formula	case	method	remark	lower limit of log10 of the uptake rate on TiSi2(001) over that on SiO2 (400 °C)	lower limit of log10 of the uptake rate on TiSi2(001) over that on SiO2 (550 °C)	upper limit of log10 of the uptake rate on TiSi2(001) over that on SiO2 (400 °C)	upper limit of log10 of the uptake rate on TiSi2(001) over that on SiO2 (550 °C)
clean C54 TiSi2(001) versus amorphous SiO2 with 4.1 OH groups per nm²	initial uptake of MoCl5 after the inhibitor aniline (100 Pa; a layer with a one-molecule gap in each cell wherever it stays), P_prec = 10 Pa	transition-state theory on optB88-vdW//r²SCAN+rVV10 (no better than guessing on published processes)	r2SCAN+rVV10 missed its lab check on sticking probabilities; first steps on ideal surfaces, not a film's selectivity; one patch of a glass that a learned potential made; the limits are for a further step that takes 1 s or no time; the slab has a lower form; this approach missed its lab check on selectivity; uptake on SiO2 may be too low; uptake on TiSi2(001) is rough	-0.9	-3.3	0.4	1.0